Within r2SCAN+rVV10, amorphous Si0.72Y0.21Al0.07O0.744N0.744 (remark: a learned potential made the glass) is found to have an electronic dielectric constant of 3.55 and a static dielectric constant of 10.4.

amorphous Si0.83B0.17O1.254N0.441 was studied in r2SCAN+rVV10 (remark: a learned potential made the glass), where its electronic dielectric constant equals 2.59 and its static dielectric constant equals 4.80.

amorphous (SiO2)0.59(BaO)0.28(MgO)0.13 was studied in r2SCAN+rVV10 (remark: a learned potential made the glass), where its electronic dielectric constant equals 2.63 and its static dielectric constant equals 8.65.

amorphous Si0.74Mg0.18La0.08O1.145N0.423 was studied in r2SCAN+rVV10 (remark: a learned potential made the glass), where its electronic dielectric constant equals 2.98 and its static dielectric constant equals 8.11.